Computed values

With r²SCAN shifted to the HSE06 gap, we obtain for Sb2O(SO4)2 [P41212] a photon energy at which the direct absorption coefficient reaches 1 μm⁻¹ of 5.83 eV, a theoretical absorption onset relative to the band gap of 0.17 eV, a photon energy at which the direct absorption coefficient reaches 10 μm⁻¹ of 5.89 eV, an optical absorption coefficient for vertical transitions at a wavelength of 589 nm of 0.00 per μm and a theoretical maximum power conversion efficiency of a 0.5 μm thick solar cell from direct absorption of 0.0 %.
With r²SCAN+rVV10 shifted to the HSE06 gap, we obtain for RbLi₂ScBr₆ [R3̄] a photon energy at which the direct absorption coefficient reaches 1 μm⁻¹ of 4.75 eV, a theoretical absorption onset relative to the band gap of 0.09 eV, a photon energy at which the direct absorption coefficient reaches 10 μm⁻¹ of 4.85 eV, an optical absorption coefficient for vertical transitions at a wavelength of 589 nm of 0.00 per μm and a theoretical maximum power conversion efficiency of a 0.5 μm thick solar cell from direct absorption of 0.0 %.
With r²SCAN+rVV10 shifted to the HSE06 gap, we obtain for C₃H₁₂GaP [P2₁/m] a photon energy at which the direct absorption coefficient reaches 1 μm⁻¹ of 6.40 eV, a theoretical absorption onset relative to the band gap of 0.28 eV, a photon energy at which the direct absorption coefficient reaches 10 μm⁻¹ of 6.79 eV, an optical absorption coefficient for vertical transitions at a wavelength of 589 nm of 0.00 per μm and a theoretical maximum power conversion efficiency of a 0.5 μm thick solar cell from direct absorption of 0.0 %.
Calculations on monoclinic potassium chlorate with r²SCAN shifted to the HSE06 gap yield a photon energy at which the direct absorption coefficient reaches 1 μm⁻¹ of 7.19 eV, a theoretical absorption onset relative to the band gap of 0.01 eV, a photon energy at which the direct absorption coefficient reaches 10 μm⁻¹ of 7.38 eV, an optical absorption coefficient for vertical transitions at a wavelength of 589 nm of 0.00 per μm and a theoretical maximum power conversion efficiency of a 0.5 μm thick solar cell from direct absorption of 0.0 %.
With r²SCAN+rVV10 shifted to the HSE06 gap, we obtain for Cs₂TlCd₂Br₇ [I4/mmm] a photon energy at which the direct absorption coefficient reaches 1 μm⁻¹ of 3.27 eV, a theoretical absorption onset relative to the band gap of 0.56 eV, a photon energy at which the direct absorption coefficient reaches 10 μm⁻¹ of 4.95 eV, an optical absorption coefficient for vertical transitions at a wavelength of 589 nm of 0.00 per μm and a theoretical maximum power conversion efficiency of a 0.5 μm thick solar cell from direct absorption of 1.9 %.
With r²SCAN+rVV10 shifted to the HSE06 gap, we obtain for C₆H₇NS [P1̄] a photon energy at which the direct absorption coefficient reaches 1 μm⁻¹ of 3.33 eV, a theoretical absorption onset relative to the band gap of 0.08 eV, a photon energy at which the direct absorption coefficient reaches 10 μm⁻¹ of 3.43 eV, an optical absorption coefficient for vertical transitions at a wavelength of 589 nm of 0.00 per μm and a theoretical maximum power conversion efficiency of a 0.5 μm thick solar cell from direct absorption of 2.1 %.
With r²SCAN shifted to the HSE06 gap, we obtain for Rb2SrCeO4 [P2/m] a photon energy at which the direct absorption coefficient reaches 1 μm⁻¹ of 4.37 eV, a theoretical absorption onset relative to the band gap of 0.31 eV, a photon energy at which the direct absorption coefficient reaches 10 μm⁻¹ of 4.72 eV, an optical absorption coefficient for vertical transitions at a wavelength of 589 nm of 0.00 per μm and a theoretical maximum power conversion efficiency of a 0.5 μm thick solar cell from direct absorption of 0.0 %.
With r²SCAN+U+rVV10 shifted to the HSE06 gap, we obtain for Al2TiBr8 [Pnnm] a photon energy at which the direct absorption coefficient reaches 1 μm⁻¹ of 4.25 eV, a theoretical absorption onset relative to the band gap of 1.20 eV, a photon energy at which the direct absorption coefficient reaches 10 μm⁻¹ of 5.61 eV, an optical absorption coefficient for vertical transitions at a wavelength of 589 nm of 0.00 per μm and a theoretical maximum power conversion efficiency of a 0.5 μm thick solar cell from direct absorption of 0.1 %.
With r²SCAN shifted to the HSE06 gap+SOC, we obtain for Li₅BiSi₂O₈ [C2] a photon energy at which the direct absorption coefficient reaches 1 μm⁻¹ of 3.41 eV, a theoretical absorption onset relative to the band gap of 0.17 eV, a photon energy at which the direct absorption coefficient reaches 10 μm⁻¹ of 3.52 eV, an optical absorption coefficient for vertical transitions at a wavelength of 589 nm of 0.00 per μm and a theoretical maximum power conversion efficiency of a 0.5 μm thick solar cell from direct absorption of 1.5 %.
Calculations on BaCaCrF₇ [P2/c] with r²SCAN+U shifted to the HSE06 gap yield a photon energy at which the direct absorption coefficient reaches 1 μm⁻¹ of 6.09 eV, a theoretical absorption onset relative to the band gap of 0.16 eV, a photon energy at which the direct absorption coefficient reaches 10 μm⁻¹ of 8.83 eV, an optical absorption coefficient for vertical transitions at a wavelength of 589 nm of 0.00 per μm and a theoretical maximum power conversion efficiency of a 0.5 μm thick solar cell from direct absorption of 0.0 %.
With r²SCAN shifted to the HSE06 gap, we obtain for CsLiThF₆ [P312] a photon energy at which the direct absorption coefficient reaches 1 μm⁻¹ of 8.84 eV, a theoretical absorption onset relative to the band gap of 0.59 eV, a photon energy at which the direct absorption coefficient reaches 10 μm⁻¹ of 9.49 eV, an optical absorption coefficient for vertical transitions at a wavelength of 589 nm of 0.00 per μm and a theoretical maximum power conversion efficiency of a 0.5 μm thick solar cell from direct absorption of 0.0 %.
With r²SCAN shifted to the HSE06 gap, we obtain for Na₂CoSe₂ [Ibam] a photon energy at which the direct absorption coefficient reaches 1 μm⁻¹ of 3.24 eV, a theoretical absorption onset relative to the band gap of 0.24 eV, a photon energy at which the direct absorption coefficient reaches 10 μm⁻¹ of 3.29 eV, an optical absorption coefficient for vertical transitions at a wavelength of 589 nm of 0.00 per μm and a theoretical maximum power conversion efficiency of a 0.5 μm thick solar cell from direct absorption of 2.4 %.
Calculations on Cs4ICl3 [Cmmm] with r²SCAN+rVV10 shifted to the HSE06 gap yield a photon energy at which the direct absorption coefficient reaches 1 μm⁻¹ of 5.46 eV, a theoretical absorption onset relative to the band gap of 0.21 eV, a photon energy at which the direct absorption coefficient reaches 10 μm⁻¹ of 5.97 eV, an optical absorption coefficient for vertical transitions at a wavelength of 589 nm of 0.00 per μm and a theoretical maximum power conversion efficiency of a 0.5 μm thick solar cell from direct absorption of 0.0 %.
With r²SCAN+rVV10 shifted to the HSE06 gap, we obtain for NaCa2Cl5 [Cmcm] a photon energy at which the direct absorption coefficient reaches 1 μm⁻¹ of 7.06 eV, a theoretical absorption onset relative to the band gap of 0.43 eV, a photon energy at which the direct absorption coefficient reaches 10 μm⁻¹ of 7.34 eV, an optical absorption coefficient for vertical transitions at a wavelength of 589 nm of 0.00 per μm and a theoretical maximum power conversion efficiency of a 0.5 μm thick solar cell from direct absorption of 0.0 %.
Calculations on Ba2Ni(OH)6 [P21/c] with r²SCAN+U shifted to the HSE06 gap yield a photon energy at which the direct absorption coefficient reaches 1 μm⁻¹ of 5.32 eV, a theoretical absorption onset relative to the band gap of 0.07 eV, a photon energy at which the direct absorption coefficient reaches 10 μm⁻¹ of 6.17 eV, an optical absorption coefficient for vertical transitions at a wavelength of 589 nm of 0.00 per μm and a theoretical maximum power conversion efficiency of a 0.5 μm thick solar cell from direct absorption of 0.0 %.
Calculations on Na₂Bi(CO₃)(PO₄) [P2₁/m] with r²SCAN shifted to the HSE06 gap yield a photon energy at which the direct absorption coefficient reaches 1 μm⁻¹ of 5.22 eV, a theoretical absorption onset relative to the band gap of 0.17 eV, a photon energy at which the direct absorption coefficient reaches 10 μm⁻¹ of 5.44 eV, an optical absorption coefficient for vertical transitions at a wavelength of 589 nm of 0.00 per μm and a theoretical maximum power conversion efficiency of a 0.5 μm thick solar cell from direct absorption of 0.0 %.
Calculations on CuTi(PO₄)₂ [P2₁/m] with r²SCAN shifted to the HSE06 gap yield a photon energy at which the direct absorption coefficient reaches 1 μm⁻¹ of 4.10 eV, a theoretical absorption onset relative to the band gap of 0.03 eV, a photon energy at which the direct absorption coefficient reaches 10 μm⁻¹ of 4.13 eV, an optical absorption coefficient for vertical transitions at a wavelength of 589 nm of 0.00 per μm and a theoretical maximum power conversion efficiency of a 0.5 μm thick solar cell from direct absorption of 0.0 %.
Calculations on NaTiO(PO₄) [P2₁/c] with r²SCAN shifted to the HSE06 gap yield a photon energy at which the direct absorption coefficient reaches 1 μm⁻¹ of 4.97 eV, a theoretical absorption onset relative to the band gap of 0.05 eV, a photon energy at which the direct absorption coefficient reaches 10 μm⁻¹ of 5.11 eV, an optical absorption coefficient for vertical transitions at a wavelength of 589 nm of 0.00 per μm and a theoretical maximum power conversion efficiency of a 0.5 μm thick solar cell from direct absorption of 0.0 %.
With r²SCAN shifted to the HSE06 gap, we obtain for TlHSeO₃ [P1̄] a photon energy at which the direct absorption coefficient reaches 1 μm⁻¹ of 4.55 eV, a theoretical absorption onset relative to the band gap of 0.37 eV, a photon energy at which the direct absorption coefficient reaches 10 μm⁻¹ of 4.84 eV, an optical absorption coefficient for vertical transitions at a wavelength of 589 nm of 0.00 per μm and a theoretical maximum power conversion efficiency of a 0.5 μm thick solar cell from direct absorption of 0.0 %.
Calculations on NaCr(CO₃)(SO₄) [P2₁] with r²SCAN+U shifted to the HSE06 gap yield a photon energy at which the direct absorption coefficient reaches 1 μm⁻¹ of 5.30 eV, a theoretical absorption onset relative to the band gap of 0.42 eV, a photon energy at which the direct absorption coefficient reaches 10 μm⁻¹ of 5.77 eV, an optical absorption coefficient for vertical transitions at a wavelength of 589 nm of 0.00 per μm and a theoretical maximum power conversion efficiency of a 0.5 μm thick solar cell from direct absorption of 0.0 %.
Calculations on Li₃AuO₃ [P4₂/mnm] with r²SCAN shifted to the HSE06 gap yield a photon energy at which the direct absorption coefficient reaches 1 μm⁻¹ of 3.82 eV, a theoretical absorption onset relative to the band gap of 0.22 eV, a photon energy at which the direct absorption coefficient reaches 10 μm⁻¹ of 3.90 eV, an optical absorption coefficient for vertical transitions at a wavelength of 589 nm of 0.00 per μm and a theoretical maximum power conversion efficiency of a 0.5 μm thick solar cell from direct absorption of 0.2 %.
With r²SCAN shifted to the HSE06 gap, we obtain for Ba₄Ti₁₁O₂₆ [P1] a photon energy at which the direct absorption coefficient reaches 1 μm⁻¹ of 4.45 eV, a theoretical absorption onset relative to the band gap of 0.25 eV, a photon energy at which the direct absorption coefficient reaches 10 μm⁻¹ of 4.75 eV, an optical absorption coefficient for vertical transitions at a wavelength of 589 nm of 0.00 per μm and a theoretical maximum power conversion efficiency of a 0.5 μm thick solar cell from direct absorption of 0.0 %.
With r²SCAN+rVV10 shifted to the HSE06 gap, we obtain for C₁₄H₁₂Cl₄Sn [C2/c] a photon energy at which the direct absorption coefficient reaches 1 μm⁻¹ of 4.04 eV, a theoretical absorption onset relative to the band gap of 0.32 eV, a photon energy at which the direct absorption coefficient reaches 10 μm⁻¹ of 4.05 eV, an optical absorption coefficient for vertical transitions at a wavelength of 589 nm of 0.00 per μm and a theoretical maximum power conversion efficiency of a 0.5 μm thick solar cell from direct absorption of 0.0 %.
With r²SCAN shifted to the HSE06 gap+SOC, we obtain for Li2Ba6Pb3(P4O13)2(P2O7)2 [P-1] a photon energy at which the direct absorption coefficient reaches 1 μm⁻¹ of 5.09 eV, a theoretical absorption onset relative to the band gap of 0.07 eV, a photon energy at which the direct absorption coefficient reaches 10 μm⁻¹ of 5.50 eV, an optical absorption coefficient for vertical transitions at a wavelength of 589 nm of 0.00 per μm and a theoretical maximum power conversion efficiency of a 0.5 μm thick solar cell from direct absorption of 0.0 %.
With r²SCAN+rVV10 shifted to the HSE06 gap, we obtain for C₂₂H₂₂CuN₈O₄ [P1̄] a photon energy at which the direct absorption coefficient reaches 1 μm⁻¹ of 4.15 eV, a theoretical absorption onset relative to the band gap of 0.55 eV, a photon energy at which the direct absorption coefficient reaches 10 μm⁻¹ of 4.45 eV, an optical absorption coefficient for vertical transitions at a wavelength of 589 nm of 0.00 per μm and a theoretical maximum power conversion efficiency of a 0.5 μm thick solar cell from direct absorption of 0.1 %.
With r²SCAN shifted to the HSE06 gap, we obtain for Sr₂YBiO₆ [R3̄] a photon energy at which the direct absorption coefficient reaches 1 μm⁻¹ of 4.26 eV, a theoretical absorption onset relative to the band gap of 0.29 eV, a photon energy at which the direct absorption coefficient reaches 10 μm⁻¹ of 4.55 eV, an optical absorption coefficient for vertical transitions at a wavelength of 589 nm of 0.00 per μm and a theoretical maximum power conversion efficiency of a 0.5 μm thick solar cell from direct absorption of 0.0 %.
Calculations on Sr₃Cu₂Sc₂O₅Se₂ [I4/mmm] with r²SCAN shifted to the HSE06 gap yield a photon energy at which the direct absorption coefficient reaches 1 μm⁻¹ of 2.80 eV, a theoretical absorption onset relative to the band gap of 0.05 eV, a photon energy at which the direct absorption coefficient reaches 10 μm⁻¹ of 3.81 eV, an optical absorption coefficient for vertical transitions at a wavelength of 589 nm of 0.00 per μm and a theoretical maximum power conversion efficiency of a 0.5 μm thick solar cell from direct absorption of 6.8 %.
Calculations on Be₃(AsO₄)₂·2H₂O [C2/c] with r²SCAN shifted to the HSE06 gap yield a photon energy at which the direct absorption coefficient reaches 1 μm⁻¹ of 6.94 eV, a theoretical absorption onset relative to the band gap of 0.49 eV, a photon energy at which the direct absorption coefficient reaches 10 μm⁻¹ of 7.45 eV, an optical absorption coefficient for vertical transitions at a wavelength of 589 nm of 0.00 per μm and a theoretical maximum power conversion efficiency of a 0.5 μm thick solar cell from direct absorption of 0.0 %.
Calculations on C23H24Cl2CoN5O2P [P1] with r²SCAN+rVV10 shifted to the HSE06 gap yield a photon energy at which the direct absorption coefficient reaches 1 μm⁻¹ of 3.86 eV, a theoretical absorption onset relative to the band gap of 0.00 eV, a photon energy at which the direct absorption coefficient reaches 10 μm⁻¹ of 5.06 eV, an optical absorption coefficient for vertical transitions at a wavelength of 589 nm of 0.00 per μm and a theoretical maximum power conversion efficiency of a 0.5 μm thick solar cell from direct absorption of 0.1 %.
With r²SCAN+U shifted to the HSE06 gap, we obtain for ZnMnF₄ [C2/c] a photon energy at which the direct absorption coefficient reaches 1 μm⁻¹ of 5.89 eV, a theoretical absorption onset relative to the band gap of 1.30 eV, a photon energy at which the direct absorption coefficient reaches 10 μm⁻¹ of 7.51 eV, an optical absorption coefficient for vertical transitions at a wavelength of 589 nm of 0.00 per μm and a theoretical maximum power conversion efficiency of a 0.5 μm thick solar cell from direct absorption of 0.0 %.
Calculations on CsCr₃O₈ [Pnma] with r²SCAN+U shifted to the HSE06 gap yield a photon energy at which the direct absorption coefficient reaches 1 μm⁻¹ of 3.11 eV, a theoretical absorption onset relative to the band gap of 0.00 eV, a photon energy at which the direct absorption coefficient reaches 10 μm⁻¹ of 3.40 eV, an optical absorption coefficient for vertical transitions at a wavelength of 589 nm of 0.00 per μm and a theoretical maximum power conversion efficiency of a 0.5 μm thick solar cell from direct absorption of 3.4 %.
With r²SCAN+U shifted to the HSE06 gap, we obtain for cobalt hexafluorozirconate (CoZrF₆) [R3̄m] a photon energy at which the direct absorption coefficient reaches 1 μm⁻¹ of 5.17 eV, a theoretical absorption onset relative to the band gap of 0.13 eV, a photon energy at which the direct absorption coefficient reaches 10 μm⁻¹ of 6.19 eV, an optical absorption coefficient for vertical transitions at a wavelength of 589 nm of 0.00 per μm and a theoretical maximum power conversion efficiency of a 0.5 μm thick solar cell from direct absorption of 0.0 %.